First-principles data

r2SCAN predicts that Si at the Σ9 (221)[1-10] symmetric tilt grain boundary in fcc Ir (substituting for Ir 3.7 Å from the boundary plane, one solute atom per 0.89 nm²) (remark: this method missed its lab check) has an E_seg relative to a substitutional site in bulk Ir (negative if bound) of -0.14 eV.